{"compound": "(111)-oriented H6 Mg2 Ru1 surface", "space_group": "#225", "system": "11.4 Å film", "method": "SCAN", "CBM depth below vacuum [eV]": 1.97}
{"compound": "(010)-oriented Ag1 Bi1 Se3 Sr1 surface", "space_group": "#11", "system": "10.4 Å film", "method": "rev-vdW-DF2", "CBM depth below vacuum [eV]": 4.15}
{"compound": "VO2 (vanadium dioxide)", "space_group": "#63", "system": "(110) slab, 9.3 Å film", "method": "r2SCAN", "CBM depth below vacuum [eV]": 4.32}
{"compound": "ZnO2 (zinc peroxide)", "space_group": "#205", "system": "(001) slab, 7.3 Å film", "method": "TM", "CBM depth below vacuum [eV]": 3.08}
{"compound": "(010)-oriented Cu2 O5 Sr3 surface", "space_group": "#71", "system": "7.8 Å film", "method": "vdW-DF-cx", "CBM depth below vacuum [eV]": 3.48}
{"compound": "(001)-oriented Ca5 Se4 Te1 surface", "space_group": "#87", "system": "6.0 Å film", "method": "HSE06", "CBM depth below vacuum [eV]": 2.16}
{"compound": "Ge1 S1 Se3 Zr1", "space_group": "#36", "system": "2D slab, 2 layers", "method": "vdW-DF3-opt1", "CBM depth below vacuum [eV]": 4.35}
{"compound": "RbCrI3", "space_group": "C2/m", "system": "(100) surface, 13.6 Å film", "method": "HSE06", "remark": "doubtful: the cell's symmetry or starting geometry may have kept it from a lower structure", "CBM depth below vacuum [eV]": 3.24}
{"compound": "ZnB2C8N8 (zinc tetracyanoborate)", "system": "neutral C vacancy (site 2 of 2) in a sheet, 19-atom cell", "method": "PBEsol", "remark": "doubtful", "CBM depth below vacuum [eV]": 5.87}
{"compound": "(110)-oriented Br2 Fr5 I3 surface", "space_group": "#12", "system": "15.2 Å film", "method": "HSE12", "CBM depth below vacuum [eV]": 1.48}
{"compound": "Ge1 O6 Pd2", "space_group": "#12", "system": "2D slab, 3 layers", "method": "r2SCAN+D3(BJ)-ATM", "CBM depth below vacuum [eV]": 6.54}
{"compound": "(010)-oriented Au1 Co1 K2 O4 surface", "space_group": "#38", "system": "11.1 Å film", "method": "HSE06", "CBM depth below vacuum [eV]": 1.85}